Calculated properties

1. non-crystalline In–Ga–Zn oxide with [In]:[Ga]:[Zn] = 1:1:2, O atom (bonded to 1 Ga and 3 Zn at 1.94 to 2.13 Å), defect-free, quenched sample 8: HSE06 on r2SCAN geometries (remark: such values missed their lab check; a learned potential made the glass) ¹⁷O QCC (C_Q) -3.02 MHz
2. non-crystalline Ga-Zn oxide of metal composition Ga:Zn = 5:1, O atom (bonded to 2 Ga and 1 Zn at 1.83 to 1.94 Å), defect-free, quenched sample 3: DFT-r2SCAN (remark: such values missed their lab check; a learned potential made the glass) ¹⁷O QCC (C_Q) 5.65 MHz, asymmetry ηQ of the quadrupole coupling tensor 0.36
3. amorphous-phase In2O3, O atom (bonded to 4 In at 2.11 to 2.23 Å), defect-free, quenched sample 6: HSE06 on r2SCAN geometries (remark: such values missed their lab check; a learned potential made the glass) ¹⁷O QCC (C_Q) 2.27 MHz
4. non-crystalline In–Ga–Zn oxide with [In]:[Ga]:[Zn] = 1:4:1, O atom (bonded to 1 In and 2 Ga; 3.91 Å from the defect) at an O vacancy (charge +2; the missing O was bonded to 2 Ga and 1 Zn; nearest metals Ga at 2.1 Å, Ga at 2.4 Å, Ga at 2.8 Å, Ga at 3.0 Å and Zn at 3.2 Å): HSE06 on r2SCAN geometries (remark: such values missed their lab check; a learned potential made the glass) ¹⁷O QCC (C_Q) 4.88 MHz
5. non-crystalline In–Ga–Zn oxide with [In]:[Ga]:[Zn] = 1:3:6, O atom (bonded to 2 Ga and 1 Zn at 1.89 to 1.94 Å), defect-free, quenched sample 6: DFT-r2SCAN (remark: such values missed their lab check; a learned potential made the glass) ¹⁷O QCC (C_Q) 5.49 MHz, asymmetry ηQ of the quadrupole coupling tensor 0.35
6. non-crystalline Ga-Zn oxide of metal composition Ga:Zn = 2:1, O atom (bonded to 2 Ga and 2 Zn; 3.69 Å from the defect) at an O vacancy (charge 0; the missing O was bonded to 3 Ga; nearest metals Ga at 1.4 Å, Ga at 1.6 Å, Ga at 2.0 Å, Zn at 3.4 Å and Ga at 3.5 Å): HSE06 on r2SCAN geometries (remark: such values missed their lab check; a learned potential made the glass) ¹⁷O QCC (C_Q) -4.32 MHz
7. amorphous-phase Ga2O3, O atom (bonded to 3 Ga at 1.85 to 1.89 Å) (the lower in coupling of 2 such), defect-free, quenched sample 7: DFT-r2SCAN (remark: such values missed their lab check; a learned potential made the glass) ¹⁷O QCC (C_Q) 5.53 MHz, asymmetry ηQ of the quadrupole coupling tensor 0.25
8. non-crystalline In-Zn oxide of metal composition In:Zn = 1:5, O atom (bonded to 4 Zn; 2.97 Å from the defect) at an O vacancy (charge +2; the missing O was bonded to 4 Zn; nearest metals Zn at 1.9 Å, Zn at 2.2 Å, Zn at 2.5 Å, Zn at 2.5 Å and Zn at 3.3 Å): LAK on r2SCAN geometries (remark: such values missed their lab check; a learned potential made the glass) ¹⁷O QCC (C_Q) -2.24 MHz
9. non-crystalline In–Ga–Zn oxide with [In]:[Ga]:[Zn] = 1:3:2, O atom (bonded to 2 Ga and 1 Zn; 3.47 Å from the defect) at interstitial H (charge -1; as a hydroxyl; nearest metals Ga at 2.4 Å, Zn at 2.4 Å, In at 2.7 Å, Ga at 3.0 Å and Ga at 3.0 Å): LAK on r2SCAN geometries (remark: such values missed their lab check; a learned potential made the glass; metals trap two of the electrons, and in HSE06 such forms are almost never as stable as charge +1) ¹⁷O QCC (C_Q) 5.74 MHz
10. non-crystalline In–Ga–Zn oxide with [In]:[Ga]:[Zn] = 2:1:2, O atom (bonded to 1 In and 3 Zn; 3.34 Å from the defect) at interstitial H (charge +1; as a hydroxyl; nearest metals Zn at 2.5 Å, Zn at 2.6 Å, In at 2.8 Å, In at 2.8 Å and In at 3.2 Å): DFT-r2SCAN (remark: such values missed their lab check; a learned potential made the glass; includes a lasting rearrangement of the glass) ¹⁷O QCC (C_Q) -2.91 MHz, asymmetry ηQ of the quadrupole coupling tensor 0.61
11. non-crystalline In-Zn oxide of metal composition In:Zn = 2:1, O atom (bonded to 4 In; 2.70 Å from the defect) at an O vacancy holding one H (charge -1; as H on metal; the missing O was bonded to 3 In and 1 Zn; nearest metals In at 1.8 Å, In at 2.3 Å, Zn at 2.7 Å, In at 3.7 Å and In at 3.8 Å): HSE06 on r2SCAN geometries (remark: such values missed their lab check; a learned potential made the glass; it may ionize in a larger cell; metals trap two of the electrons, and in HSE06 such forms are almost never as stable as charge +1) ¹⁷O QCC (C_Q) 2.25 MHz
12. amorphous In-Ga oxide (In:Ga = 3:1), O atom (bonded to 3 In; to 3 In and 1 Ga without the defect; 2.69 Å from the defect) at interstitial H (charge -1; as a hydroxyl; nearest metals Ga at 2.3 Å, In at 2.4 Å, Ga at 2.6 Å, In at 2.6 Å and In at 3.4 Å): DFT-r2SCAN (remark: such values missed their lab check; a learned potential made the glass; it may ionize in a larger cell; metals trap two of the electrons, and in HSE06 such forms are almost never as stable as charge +1) ¹⁷O QCC (C_Q) 6.02 MHz, asymmetry ηQ of the quadrupole coupling tensor 0.21